First-principles data

interstitial H in amorphous Ga-Zn oxide (Ga:Zn = 1:5), Fermi level at the conduction band minimum, against ½H2
functional: HSE06
remark: a learned potential made the glass; not checked against measurements; some of its traps are shallow in r2SCAN, and may ionise in a larger cell
site-to-site variation (standard deviation) of ΔH_f for the defect with charge -1: 0.28 eV

V_O in amorphous In-Ga-Zn-O (In:Ga:Zn = 1:4:1 at. ratio), E_F at the CBM, referenced to ½O2
functional: r²SCAN
remark: a learned potential made the glass; not checked against measurements
site-to-site variation (standard deviation) of ΔH_f for the defect with charge +2: 0.64 eV

one Cl atom replacing one O atom in amorphous In-Ga-Zn oxide (In:Ga:Zn atomic ratio 1:3:6), Fermi level at the conduction-band minimum, relative to ½Cl2 and ½O2
functional: HSE06
remark: a learned potential made the glass; not checked against measurements
site-to-site variation (standard deviation) of ΔH_f for the defect with charge +1: 0.73 eV

V_O-2H complex in a-InGaO with In:Ga = 1:1, Fermi level at the conduction-band minimum, relative to ½O2 and ½H2
functional: HSE06 (relaxed in HSE06)
remark: a learned potential made the glass; not checked against measurements
site-to-site variation (standard deviation) of ΔH_f for the defect with charge +2: 0.33 eV
site-to-site variation (standard deviation) of ΔH_f for the defect with charge 0: 0.23 eV

interstitial O in amorphous In-Ga-Zn oxide (In:Ga:Zn = 5:1:6), Fermi level at the conduction band minimum, against ½O2
functional: HISS
remark: a learned potential made the glass; not checked against measurements, and a related check on crystals missed
site-to-site variation (standard deviation) of ΔH_f for the defect with charge 0: 0.33 eV
site-to-site variation (standard deviation) of ΔH_f for the defect with charge -2: 0.41 eV

substitutional N at the O site in amorphous InGaZnO4 quenched at 3 K/ps, Fermi level at the conduction-band minimum, relative to ½N2 and ½O2
functional: DD-PBE0
remark: a learned potential made the glass; not checked against measurements, and a related check on crystals missed
site-to-site variation (standard deviation) of ΔH_f for the defect with charge +1: 0.37 eV
site-to-site variation (standard deviation) of ΔH_f for the defect with charge -1: 0.28 eV

substitutional chlorine impurity (Cl_O) in an amorphous oxide of In and Zn in the atomic ratio 5:1, Fermi level at the conduction-band minimum, relative to ½Cl2 and ½O2
functional: r²SCAN
remark: a learned potential made the glass; not checked against measurements; the sites that gave a value needn't be typical; some sites trap no further electrons; some of its traps are shallow in r2SCAN, and may ionise in a larger cell
site-to-site variation (standard deviation) of ΔH_f for the defect with charge -1: 0.48 eV

interstitial O in amorphous In-Ga-O with an In/Ga atomic ratio of 2/1, E_F at the CBM, referenced to ½O2
functional: HSE06
remark: a learned potential made the glass; not checked against measurements, and a related check on crystals missed
site-to-site variation (standard deviation) of ΔH_f for the defect with charge 0: 0.22 eV
site-to-site variation (standard deviation) of ΔH_f for the defect with charge -2: 0.34 eV